Computed values

[PET-MAD-S 1.6 (machine-learned potential)] Ag2CuAl5 (space group Cmmm), -0.75% biaxial strain in the (010) plane: E_strained − E_unstrained = 1.028 meV atom⁻¹, average in-plane stress (tensile positive) = -1.434 GPa
[rev-vdW-DF2] MoO3-II (space group P21/m), +3% uniaxial strain along [100], other dimensions held: E_strained − E_unstrained = 4.233 meV atom⁻¹, applied uniaxial stress (σ > 0 for tension) = 3.599 GPa